First-principles data

tetragonal (P42/nmc) ZrO2 with Mg on 3.12% of the cation sites and compensating vacancies on 1.56% of the O sites (clamped to the polar phase's (111) plane at +2% biaxial strain, in its own lowest orientation, one quasi-random Zr31MgO63 cell) was studied in r2SCAN+rVV10 (remark: the tetragonal cell is distorted, and is tetragonal only on average), where its effective number of nearest neighbors of Mg equals 4.6, its mean Mg bond length equals 2.045 Å, its effective number of nearest neighbors of Zr equals 6.4, its mean Zr bond length equals 2.147 Å, its effective number of nearest neighbors of O equals 3.3 and its mean O bond length equals 2.145 Å.